Relaxed structures from a DFT study of Ni on Si's site at the C core of the Lomer edge dislocation in SiC (F-43m)

They can include metastable forms and reference structures, such as a clean host or a free molecule. Learned potentials proposed many of the starting structures, and made any amorphous part.

The defect in the dipole's cell (C280NiSi279, charge +2), relaxed in r2SCAN:
560
Lattice="15.3561 -15.482 -1.5404 15.3562 15.482 1.5401 0 0 12.3218" pbc="T T T"
Si 15.285 -13.825 0
C 16.941 -12.727 0
C 13.869 -12.648 0
Si 15.743 -9.397 0
Si 18.822 -9.446 0
Si 12.737 -9.308 0
Si 9.733 -9.186 0
C 20.427 -8.358 0
C 14.274 -8.261 0
C 17.308 -8.307 0
C 8.191 -8.188 0
C 11.273 -8.198 0
Si 6.649 -5.153 0
Si 9.726 -5.152 0
Si 12.735 -5.064 0
Si 15.729 -4.987 0
Si 18.814 -4.955 0
Si 21.96 -4.891 0
Si 25.121 -4.891 -0.001
C 8.187 -4.171 0
C 5.177 -4.054 0
C 11.197 -4.053 0
C 14.165 -3.902 0
C 17.215 -3.86 0
C 20.337 -3.795 -0.001
C 26.748 -3.796 -0.001
C 23.541 -3.697 -0.001
Si 7.035 -1.034 0
Si 9.337 -1.033 0
Si 4.172 -0.675 0
Si 12.2 -0.673 0
Si 1.119 -0.583 0.001
Si 15.252 -0.582 0
Si 18.353 -0.521 -0.001
Si 28.731 -0.521 0.001
Si 21.52 -0.395 -0.001
Si 25.569 -0.388 0.012
C 15.049 -14.908 1.54
Si 14.064 -11.562 1.545
Si 17.114 -11.634 1.541
C 18.75 -10.564 1.54
C 15.653 -10.492 1.54
C 12.675 -10.366 1.542
Si 8.188 -7.17 1.541
Si 11.274 -7.174 1.542
Si 14.286 -7.19 1.541
Si 17.321 -7.195 1.54
Si 20.43 -7.211 1.54
Si 23.542 -7.216 1.54
C 6.641 -6.171 1.54
C 9.735 -6.17 1.541
C 12.779 -6.112 1.541
C 15.787 -6.08 1.54
C 18.864 -6.078 1.54
C 21.986 -6.04 1.54
Si 8.186 -3.167 1.54
Si 5.249 -3.011 1.54
Si 11.124 -3.009 1.54
Si 14.04 -2.817 1.54
Si 17.091 -2.76 1.54
Si 20.241 -2.681 1.54
Si 26.843 -2.686 1.54
Si 23.536 -2.558 1.54
C 6.769 -2.044 1.54
C 9.602 -2.043 1.54
C 3.925 -1.756 1.54
C 12.447 -1.754 1.54
C 15.467 -1.668 1.54
C 18.56 -1.613 1.54
C 28.523 -1.613 1.54
C 21.769 -1.486 1.54
C 25.317 -1.49 1.54
Si 6.225 1.435 1.54
Si 10.145 1.436 1.54
Si 3.032 1.596 1.54
Si 13.337 1.598 1.54
Si 16.435 1.66 1.54
Si 19.469 1.745 1.54
Si 27.592 1.742 1.54
Ni 24.886 1.912 1.54
Si 22.338 2.059 1.54
C 8.186 2.409 1.54
C 4.766 2.654 1.54
C 11.603 2.655 1.54
C 14.78 2.754 1.54
C 17.85 2.821 1.54
C 20.772 3.022 1.54
C 26.359 3.1 1.54
C 23.634 3.311 1.54
Si 6.619 5.939 1.54
Si 9.754 5.94 1.54
Si 12.908 6.035 1.54
Si 15.991 6.081 1.54
Si 19.002 6.162 1.54
Si 22.014 6.281 1.54
C 8.186 7.106 1.54
C 11.302 7.125 1.54
C 14.424 7.173 1.54
C 17.463 7.213 1.54
C 20.47 7.271 1.54
Si 18.998 10.413 1.54
Si 12.916 10.525 1.54
Si 16.002 10.491 1.54
C 14.515 11.621 1.54
C 17.566 11.576 1.54
Si 15.311 -13.821 3.082
C 13.907 -12.655 3.08
C 16.959 -12.727 3.081
Si 15.744 -9.396 3.081
Si 18.823 -9.446 3.08
Si 12.737 -9.306 3.087
Si 9.732 -9.182 3.092
C 20.428 -8.357 3.08
C 14.275 -8.261 3.081
C 17.309 -8.306 3.08
C 8.188 -8.186 3.083
C 11.273 -8.195 3.085
Si 6.648 -5.154 3.081
Si 9.726 -5.152 3.081
Si 12.735 -5.063 3.081
Si 15.729 -4.987 3.081
Si 18.814 -4.955 3.081
Si 21.96 -4.891 3.081
Si 25.121 -4.891 3.081
C 8.186 -4.172 3.08
C 5.176 -4.055 3.08
C 11.197 -4.053 3.081
C 14.165 -3.902 3.08
C 17.215 -3.86 3.08
C 20.337 -3.795 3.081
C 26.748 -3.796 3.081
C 23.541 -3.697 3.081
Si 7.035 -1.034 3.08
Si 9.336 -1.033 3.08
Si 4.172 -0.675 3.08
Si 12.2 -0.673 3.08
Si 1.119 -0.583 3.08
Si 15.252 -0.581 3.08
Si 18.353 -0.521 3.082
Si 28.731 -0.521 3.08
Si 21.52 -0.395 3.081
Si 25.569 -0.388 3.068
C 5.889 0.378 3.08
C 10.481 0.379 3.081
C 2.786 0.515 3.081
C 13.584 0.516 3.08
C 16.676 0.575 3.081
C 19.779 0.663 3.083
C 27.3 0.666 3.083
C 22.766 1.023 3.109
Si 8.187 3.574 3.08
Si 4.9 3.758 3.08
Si 11.472 3.759 3.08
Si 14.616 3.847 3.08
Si 17.669 3.913 3.08
Si 20.627 4.095 3.079
Si 26.468 4.127 3.101
Si 23.583 4.296 3.093
C 6.592 4.779 3.08
C 9.781 4.78 3.08
C 12.979 4.918 3.08
C 16.08 4.987 3.08
C 19.073 5.098 3.076
C 22.036 5.256 3.07
C 25.082 5.296 3.091
Si 11.299 8.271 3.08
Si 14.411 8.284 3.08
Si 17.448 8.285 3.08
Si 20.463 8.299 3.079
C 9.743 9.442 3.08
C 12.866 9.403 3.08
C 15.946 9.397 3.08
C 18.956 9.363 3.08
Si 14.638 12.719 3.08
Si 17.69 12.662 3.08
C 16.261 13.812 3.08
C 24.269 0.996 3.156
C 15.06 -14.907 4.621
Si 14.074 -11.562 4.622
Si 17.12 -11.633 4.621
C 18.754 -10.563 4.621
C 15.659 -10.491 4.621
C 12.677 -10.371 4.621
Si 8.186 -7.17 4.623
Si 11.274 -7.172 4.624
Si 14.286 -7.189 4.622
Si 17.321 -7.195 4.621
Si 20.431 -7.21 4.621
Si 23.542 -7.216 4.621
C 6.639 -6.171 4.621
C 9.734 -6.17 4.622
C 12.779 -6.111 4.622
C 15.787 -6.08 4.621
C 18.864 -6.078 4.621
C 21.986 -6.04 4.621
Si 8.186 -3.167 4.621
Si 5.249 -3.011 4.62
Si 11.124 -3.009 4.621
Si 14.04 -2.817 4.621
Si 17.092 -2.76 4.621
Si 20.243 -2.677 4.622
Si 26.841 -2.676 4.618
Si 23.534 -2.551 4.621
C 6.769 -2.044 4.62
C 9.602 -2.043 4.62
C 3.925 -1.756 4.621
C 12.447 -1.754 4.62
C 15.467 -1.668 4.62
C 18.56 -1.613 4.621
C 28.523 -1.611 4.62
C 21.766 -1.485 4.622
C 25.309 -1.477 4.622
Si 6.23 1.435 4.621
Si 10.142 1.436 4.621
Si 3.043 1.597 4.621
Si 13.33 1.598 4.621
Si 16.419 1.66 4.622
Si 19.437 1.753 4.624
Si 27.651 1.757 4.626
Si 22.248 2.103 4.639
Si 24.84 2.109 4.646
C 8.187 2.408 4.62
C 4.772 2.654 4.621
C 11.6 2.655 4.621
C 14.77 2.755 4.621
C 17.824 2.825 4.621
C 20.703 3.046 4.62
C 26.386 3.05 4.622
C 23.545 3.324 4.624
Si 6.619 5.939 4.621
Si 9.754 5.94 4.621
Si 12.907 6.035 4.62
Si 15.989 6.081 4.62
Si 19 6.161 4.618
Si 22.012 6.278 4.619
C 8.186 7.106 4.621
C 11.301 7.125 4.621
C 14.423 7.173 4.62
C 17.462 7.213 4.618
C 20.469 7.269 4.615
Si 18.997 10.412 4.62
Si 12.916 10.525 4.621
Si 16.002 10.491 4.62
C 14.515 11.621 4.621
C 17.566 11.576 4.62
Si 15.314 -13.821 6.161
C 13.911 -12.654 6.161
C 16.962 -12.726 6.161
Si 15.746 -9.396 6.161
Si 18.824 -9.446 6.161
Si 12.739 -9.31 6.161
Si 9.731 -9.193 6.161
C 20.429 -8.357 6.161
C 14.276 -8.262 6.161
C 17.31 -8.306 6.161
C 8.188 -8.19 6.161
C 11.272 -8.201 6.161
Si 6.647 -5.154 6.161
Si 9.725 -5.151 6.161
Si 12.735 -5.062 6.161
Si 15.729 -4.986 6.161
Si 18.815 -4.954 6.161
Si 21.961 -4.889 6.161
Si 25.12 -4.888 6.161
C 8.185 -4.171 6.161
C 5.176 -4.055 6.161
C 11.197 -4.052 6.161
C 14.166 -3.901 6.161
C 17.215 -3.86 6.161
C 20.337 -3.795 6.162
C 26.745 -3.791 6.16
C 23.541 -3.695 6.161
Si 7.036 -1.035 6.161
Si 9.336 -1.034 6.161
Si 4.175 -0.675 6.161
Si 12.198 -0.673 6.161
Si 1.125 -0.583 6.161
Si 15.249 -0.582 6.161
Si 18.351 -0.518 6.162
Si 28.735 -0.518 6.162
Si 21.537 -0.374 6.162
Si 25.546 -0.373 6.164
C 5.892 0.378 6.161
C 10.48 0.379 6.161
C 2.792 0.515 6.161
C 13.58 0.516 6.161
C 16.669 0.575 6.161
C 19.766 0.67 6.161
C 27.319 0.671 6.161
C 24.339 1.049 6.166
C 22.738 1.053 6.164
Si 8.187 3.574 6.161
Si 4.904 3.759 6.161
Si 11.47 3.759 6.161
Si 14.61 3.848 6.161
Si 17.658 3.917 6.161
Si 20.606 4.106 6.163
Si 26.483 4.112 6.168
Si 23.547 4.302 6.168
C 6.593 4.78 6.161
C 9.78 4.78 6.161
C 12.975 4.919 6.161
C 16.072 4.99 6.161
C 19.056 5.107 6.16
C 22.015 5.27 6.16
C 25.076 5.275 6.162
Si 11.298 8.271 6.161
Si 14.41 8.285 6.161
Si 17.447 8.285 6.16
Si 20.461 8.298 6.159
C 9.742 9.442 6.161
C 12.865 9.403 6.161
C 15.945 9.397 6.16
C 18.956 9.362 6.159
Si 14.638 12.72 6.161
Si 17.69 12.661 6.161
C 16.262 13.812 6.16
C 15.06 -14.907 7.701
Si 14.074 -11.562 7.7
Si 17.12 -11.633 7.701
C 18.754 -10.563 7.701
C 15.659 -10.491 7.702
C 12.677 -10.371 7.701
Si 8.186 -7.17 7.699
Si 11.274 -7.172 7.698
Si 14.287 -7.189 7.7
Si 17.322 -7.194 7.701
Si 20.431 -7.21 7.701
Si 23.542 -7.215 7.701
C 6.639 -6.171 7.701
C 9.734 -6.169 7.7
C 12.779 -6.111 7.7
C 15.787 -6.08 7.701
C 18.865 -6.078 7.701
C 21.986 -6.039 7.701
Si 8.186 -3.168 7.701
Si 5.249 -3.012 7.701
Si 11.124 -3.009 7.701
Si 14.04 -2.817 7.701
Si 17.092 -2.759 7.701
Si 20.248 -2.673 7.701
Si 26.837 -2.672 7.701
Si 23.538 -2.546 7.701
C 6.769 -2.044 7.701
C 9.602 -2.043 7.701
C 3.926 -1.756 7.701
C 12.446 -1.754 7.701
C 15.466 -1.668 7.701
C 18.559 -1.612 7.701
C 28.526 -1.612 7.701
C 21.769 -1.482 7.701
C 25.316 -1.482 7.701
Si 6.232 1.436 7.701
Si 10.141 1.436 7.701
Si 3.046 1.597 7.701
Si 13.328 1.598 7.701
Si 16.417 1.661 7.701
Si 19.434 1.756 7.701
Si 27.653 1.758 7.701
Si 22.251 2.095 7.701
Si 24.835 2.101 7.701
C 8.187 2.408 7.701
C 4.774 2.654 7.701
C 11.598 2.655 7.701
C 14.767 2.756 7.701
C 17.819 2.827 7.701
C 20.702 3.047 7.701
C 26.387 3.049 7.701
C 23.544 3.325 7.701
Si 6.62 5.94 7.701
Si 9.753 5.94 7.701
Si 12.905 6.036 7.701
Si 15.986 6.083 7.701
Si 18.993 6.166 7.701
Si 22.003 6.283 7.701
C 8.186 7.107 7.701
C 11.3 7.126 7.702
C 14.42 7.175 7.702
C 17.457 7.217 7.701
C 20.462 7.275 7.701
Si 18.998 10.411 7.701
Si 12.914 10.528 7.7
Si 16.002 10.491 7.701
C 14.515 11.621 7.701
C 17.566 11.575 7.701
Si 15.311 -13.821 9.24
C 13.906 -12.655 9.242
C 16.959 -12.727 9.241
Si 15.744 -9.396 9.241
Si 18.823 -9.446 9.241
Si 12.737 -9.306 9.236
Si 9.732 -9.182 9.23
C 20.428 -8.357 9.241
C 14.275 -8.261 9.241
C 17.309 -8.307 9.242
C 8.188 -8.186 9.239
C 11.273 -8.195 9.237
Si 6.648 -5.154 9.241
Si 9.726 -5.152 9.241
Si 12.735 -5.063 9.241
Si 15.729 -4.986 9.241
Si 18.815 -4.954 9.241
Si 21.961 -4.889 9.241
Si 25.12 -4.888 9.242
C 8.186 -4.172 9.241
C 5.176 -4.055 9.242
C 11.197 -4.053 9.241
C 14.165 -3.902 9.241
C 17.215 -3.86 9.241
C 20.337 -3.794 9.24
C 26.745 -3.791 9.242
C 23.541 -3.695 9.241
Si 7.036 -1.035 9.241
Si 9.336 -1.034 9.241
Si 4.175 -0.675 9.241
Si 12.198 -0.673 9.241
Si 1.125 -0.583 9.241
Si 15.249 -0.582 9.241
Si 18.35 -0.518 9.24
Si 28.735 -0.518 9.24
Si 21.537 -0.374 9.24
Si 25.546 -0.373 9.239
C 5.892 0.378 9.241
C 10.48 0.379 9.242
C 2.792 0.515 9.242
C 13.58 0.516 9.241
C 16.669 0.575 9.241
C 19.766 0.67 9.241
C 27.319 0.671 9.241
C 24.339 1.049 9.236
C 22.738 1.053 9.238
Si 8.187 3.574 9.242
Si 4.904 3.759 9.241
Si 11.47 3.759 9.242
Si 14.61 3.848 9.241
Si 17.658 3.917 9.241
Si 20.606 4.107 9.239
Si 26.483 4.112 9.235
Si 23.546 4.302 9.234
C 6.593 4.78 9.242
C 9.78 4.78 9.242
C 12.975 4.919 9.242
C 16.072 4.99 9.242
C 19.056 5.107 9.242
C 22.015 5.27 9.243
C 25.076 5.275 9.24
Si 11.297 8.272 9.242
Si 14.409 8.286 9.242
Si 17.447 8.285 9.243
Si 20.461 8.298 9.243
C 9.742 9.444 9.242
C 12.864 9.406 9.242
C 15.945 9.398 9.242
C 18.955 9.362 9.243
Si 14.638 12.721 9.242
Si 17.691 12.661 9.241
C 16.264 13.812 9.241
C 15.049 -14.907 10.782
Si 14.064 -11.562 10.777
Si 17.114 -11.634 10.781
C 18.75 -10.564 10.782
C 15.653 -10.492 10.782
C 12.675 -10.366 10.78
Si 8.188 -7.17 10.781
Si 11.274 -7.174 10.78
Si 14.286 -7.19 10.781
Si 17.321 -7.195 10.781
Si 20.431 -7.211 10.781
Si 23.542 -7.216 10.781
C 6.641 -6.171 10.782
C 9.735 -6.17 10.781
C 12.779 -6.112 10.781
C 15.787 -6.08 10.782
C 18.864 -6.078 10.781
C 21.986 -6.04 10.781
Si 8.186 -3.168 10.782
Si 5.249 -3.011 10.782
Si 11.124 -3.009 10.782
Si 14.04 -2.817 10.782
Si 17.091 -2.76 10.781
Si 20.243 -2.677 10.78
Si 26.841 -2.676 10.784
Si 23.534 -2.551 10.781
C 6.769 -2.044 10.782
C 9.602 -2.043 10.782
C 3.925 -1.756 10.782
C 12.447 -1.754 10.782
C 15.467 -1.668 10.782
C 18.559 -1.613 10.781
C 28.523 -1.611 10.783
C 21.766 -1.485 10.78
C 25.31 -1.477 10.78
Si 6.23 1.435 10.782
Si 10.142 1.436 10.782
Si 3.043 1.597 10.781
Si 13.33 1.598 10.781
Si 16.419 1.66 10.781
Si 19.437 1.753 10.778
Si 27.65 1.757 10.776
Si 22.247 2.103 10.763
Si 24.84 2.109 10.757
C 8.187 2.408 10.782
C 4.772 2.654 10.782
C 11.6 2.655 10.782
C 14.77 2.755 10.782
C 17.824 2.825 10.781
C 20.703 3.046 10.782
C 26.386 3.049 10.78
C 23.545 3.324 10.778
Si 6.619 5.94 10.782
Si 9.754 5.94 10.782
Si 12.907 6.035 10.782
Si 15.989 6.082 10.782
Si 19 6.161 10.784
Si 22.012 6.278 10.783
C 8.186 7.107 10.782
C 11.301 7.125 10.782
C 14.422 7.174 10.782
C 17.462 7.213 10.784
C 20.468 7.27 10.787
Si 18.997 10.413 10.782
Si 12.914 10.528 10.783
Si 16.002 10.492 10.782
C 14.515 11.622 10.782
C 17.566 11.576 10.782
C 24.269 0.995 12.245
C 5.889 0.378 12.322
C 10.481 0.379 12.322
C 2.787 0.515 12.322
C 13.583 0.516 12.322
C 16.676 0.574 12.321
C 19.779 0.663 12.319
C 27.299 0.666 12.319
C 22.766 1.023 12.293
Si 8.187 3.574 12.322
Si 4.9 3.758 12.322
Si 11.472 3.759 12.322
Si 14.616 3.847 12.322
Si 17.669 3.913 12.322
Si 20.627 4.095 12.323
Si 26.468 4.127 12.302
Si 23.583 4.296 12.309
C 6.592 4.779 12.322
C 9.781 4.78 12.322
C 12.979 4.918 12.322
C 16.08 4.987 12.323
C 19.073 5.098 12.326
C 22.036 5.256 12.332
C 25.082 5.296 12.311
Si 11.298 8.271 12.322
Si 14.411 8.285 12.322
Si 17.448 8.285 12.323
Si 20.462 8.299 12.323
C 9.742 9.442 12.322
C 12.866 9.403 12.322
C 15.946 9.398 12.322
C 18.956 9.363 12.323
Si 14.638 12.721 12.322
Si 17.69 12.662 12.322
C 16.262 13.813 12.323
